Calculated properties

GGA-PBEsol run on a single Rh adatom on Rh(111) with Pb in a quarter of its top layer (remark: the added element's arrangement is assumed) finished: d_min(adatom–Rh) at the saddle point of the lowest-energy hopping path = 2.31 angstrom, vertical distance above the clean surface's outermost atom at the saddle of the minimum-barrier hop = 1.33 angstrom, Bader charge at the transition state of the lowest-barrier hop = -0.13 e, magnitude of the Hirshfeld atomic spin population N↑ − N↓ of the adatom at the easiest hop's saddle point = 0.00 Bohr magnetons
GGA-PBEsol run on single Rh adatom on 1 ML pseudomorphic Rh/Cu(111) (remark: the added element's arrangement is assumed) finished: d_min(adatom–Rh) at the lowest-energy adsorption site = 2.41 angstrom, vertical distance above the outermost atom of the clean surface, at the minimum-energy site = 2.06 angstrom, Bader charge at the most stable site = 0.08 e, Hirshfeld spin moment (absolute value) of the adsorbed atom at its global-minimum adsorption site = 0.00 Bohr magnetons
GGA-PBEsol run on Cu/Rh(2 ML)/Ir(111) (single adatom, pseudomorphic film) (remark: the added element's arrangement is assumed) finished: d_min(adatom–Rh) at the lowest-energy adsorption site = 2.47 angstrom, vertical distance above the outermost atom of the clean surface, at the minimum-energy site = 1.88 angstrom, Bader charge at the most stable site = 0.17 e, Hirshfeld spin moment (absolute value) of the adsorbed atom at its global-minimum adsorption site = 0.00 Bohr magnetons, energy cost of moving from the fcc to the hcp hollow = 0.010 eV